Calculated properties

ZnAl2Se4 (zinc aluminum selenide) (space group I-42m), +2% biaxial strain in the (110) plane by PET-MAD-S 1.6+D3(BJ) (machine-learned potential) -> energy relative to the unstrained cell 6.548 meV/atom, mean in-plane stress, positive in tension 2.131 GPa
Sr2CaTe3 (space group P-3m1) by DFT-PBEsol -> long-wavelength refractive index (mean over directions) 2.541, birefringence (extraordinary less ordinary index) 0.004
CoBaSiO6 (space group P312), on the lattice of BaIrSiO6 by DFT-HSE06 -> largest spin moment on one atom 2.164 μB
KPN2 (space group Fd-3m) by TASK -> mean electron mass 0.44 electron masses